Computed values

Fm-3m LaP(100) on Ia-3 Gd2O3(110) by r2SCAN+rVV10 => work of separation 0.965 J/m², shortest distance across 2.27 Å, interface dipole 1.17 eV
P63/mmc BaAgSb(10-10) on Pm-3m Mg3NF3(100) by r2SCAN+rVV10 => work of separation 0.556 J/m², shortest distance across 2.31 Å, interface dipole 0.569 eV
Pm-3m NbIr3(110) on Cmcm Pd3S(110) by r2SCAN+rVV10 => work of separation 4.36 J/m², shortest distance across 2.37 Å, contact potential -1.27 eV
film of cubic YB$_6$(111) on trigonal PtSe$_2$(0001) by r2SCAN+rVV10 => work of separation 0.587 J/m², shortest distance across 2.15 Å, contact potential -0.630 eV
film of cubic NiAl(111) on trigonal SrSb$_2$O$_6$(10-11) by r2SCAN+rVV10 (remark: this method failed a lab check: work of separation) => work of separation 2.34 J/m²
film of tetragonal Sr$_3$Ti$_2$O$_7$(001) on cubic Li$_2$S(110) by r2SCAN+rVV10 => work of separation 0.971 J/m², shortest distance across 1.93 Å, interface dipole -2.14 eV
film of cubic KMgF$_3$(110) on tetragonal AlGaAs$_2$(100) [zincblende (110)], lattice match 2 by r2SCAN+rVV10 => work of separation 1.17 J/m², shortest distance across 1.84 Å, interface dipole -1.98 eV
film of MAX-phase Zr$_2$InN(0001) on rhombohedral Al$_2$O$_3$(0001) by r2SCAN+rVV10 (remark: this method failed a lab check: work of separation) => work of separation 1.64 J/m²
film of face-centered cubic Au(110) on rhombohedral KLaO$_2$(0001), lattice match 4 by r2SCAN+rVV10 (remark: this method failed a lab check: work of separation) => work of separation 0.446 J/m²
film of tetragonal Hf$_2$Si(101) on fcc Cu(100), lattice match 3 by r2SCAN+rVV10 => work of separation 3.42 J/m², shortest distance across 2.30 Å, contact potential -1.12 eV
film of body-centered cubic W(100) on rhombohedral BaGeF$_6$(10-10) by r2SCAN+rVV10 (remark: this method failed a lab check: work of separation) => work of separation 0.696 J/m²
Pnma GeSe(100) on I4/mmm XeF2(110) by r2SCAN+rVV10 => work of separation 0.274 J/m², shortest distance across 3.33 Å, interface dipole -0.000540 eV